Relaxed structures from a DFT study of the gas-phase ligand exchange InH2F + AlH3 → InH3 + AlH2F

They can include metastable forms and fragments. Learned potentials proposed many of the starting structures.

The products' complex (1 Al, 1 F, 5 H and 1 In atoms, singlet), relaxed in ωB97X-D3(BJ):
8
pbc="F F F"
In 0.32 -0.295 1.369
F -0.189 -0.994 -2.269
H 0.73 -1.925 1.592
H 0.19 1.075 2.366
Al -0.294 0.296 -1.23
H 1.148 0.323 -0.274
H -0.711 1.732 -1.711
H -1.194 -0.212 0.157

The reactants' complex (1 Al, 1 F, 5 H and 1 In atoms, singlet), relaxed in ωB97X-D3(BJ):
8
pbc="F F F"
In -0.985 0.186 -0.903
F -0.084 0.271 -2.631
H 0.161 1.196 0.244
H -2.658 0.324 -0.723
Al 0.913 -0.189 1.007
H -0.067 -1.23 0
H 0.308 -0.277 2.462
H 2.413 -0.282 0.545
